DFT results

## copper (100) face carrying 25% of a monolayer of N
GGA-PBEsol results
remark: the added element's arrangement is assumed
workfunction: 5.04 eV